First-principles data

Task: estimate the r2SCAN result for GaAs, doped with 10^17.4 cm⁻³ Be, grown at 600 °C with anion share 0.5 (remark: in holes, at the solubility limit).
Answer: common logarithm of the doping limit per cubic centimetre 20.37

Task: estimate the r2SCAN+rVV10 result for β-BaCu2S2.
Answer: theoretical density 5.81 g/cc, decomposition energy (negative if stable) 8 meV atom⁻¹ and cohesive energy (E_coh) 4.46 eV/atom

Task: estimate the PBE result for Li2BaLaGe3 (space group #63).
Answer: net magnetization 0.00 μB/atom

Task: estimate the r²SCAN result for Li3GdSb2 (space group #164).
Answer: atomic volume 21.6 Å³ per atom

Task: estimate the PBE result for Mo Σ3(112) with Os.
Answer: E_GB 0.188 J m⁻², GB embrittlement potency 0.087 eV per solute, energy of segregation of the least tightly bound solute -0.605 eV and GB excess volume 0.698 Å

Task: estimate the r2SCAN+rVV10 result for the (111) surface plane of La2Pt2H (space group #38).
Answer: surface energy γ 1.01 J m⁻²

Q: What does r2SCAN+rVV10 give for high-temperature hexagonal BaAl2O4?
A: The formation energy per atom is -3.36 eV/atom.
In experiments on BaAl2O4 (hexagonal, P63), the formation enthalpy is -3.4412 eV/atom (298 K).

Q: What does r²SCAN give for SiC: 4H-SiC with 1 N added, and 1 C and 1 Si removed, in charge state −1, structure 9a9a6d?
A: The total energy change from the initial state is -0.70 eV.

Task: estimate the r2SCAN+rVV10 result for Tl2PdCl3F (space group #38).
Answer: conduction-band density of states effective mass 1.33 mₑ, effective electron mass m_n* in the direction of lowest mass 0.52 mₑ, electron effective mass in the heaviest direction 4.65 mₑ, energy of the next band above the CBM at the same k-point, relative to the CBM 2.51 eV, hole density-of-states effective mass 0.61 mₑ and smallest principal effective mass of holes 0.61 mₑ

Task: estimate the r²SCAN result for the (150) surface plane of SrPdH (space group #63).
Answer: work function φ 2.67 eV

Task: estimate the r²SCAN result for β-Mg3As2 (space group #164).
Answer: calculated E_g^dir 1.66 eV
In experiments on Mg3As2 (cubic, Ia-3), the band gap is 2.6 eV.

Q: What does a learned potential, on a structure that the potential relaxed and DFT didn't give for KCuSc2Te4 (space group #160)?
A: The MLIP-relaxed volume (no DFT relaxation) is 28.63 Å³ per atom, the formation energy from a machine-learning potential on its own relaxed structure without DFT relaxation is -1.179 eV/atom and the ML-potential decomposition energy (negative if stable, structure relaxed by the potential and not by DFT) is 10 meV atom⁻¹.

Task: estimate the PBE result for the (111) surface plane of CaF2-type AuIn2.
Answer: surface energy γ 0.49 J m⁻²

Task: estimate the r2SCAN+rVV10 result for PbBr2 (space group #164).
Answer: net magnetization 0.00 μB/atom

Q: What does r2SCAN hyperfine tensors give for NV⁻ in 3C-SiC with cap Ge at (+1, +1, 0)% strain, 1.8% ¹³C and 1.6% ²⁹Si?
A: The nuclear memory count per defect centre is 0.471.

Task: estimate the r²SCAN result for Pb3Zn3TeO6(PO4)2 (space group #150).
Answer: calculated E_g^dir 3.96 eV
In experiments on it, the band gap is 4.9 eV (trigonal).